{"compound": "BaSr₂Ti₂SnO₉", "space_group": "P3m1, no. 156", "system": "+3% biaxial strain in the (11-20) plane", "method": "DFT-PBE", "out-of-plane strain normal to (112̄0) [%]": -1.562}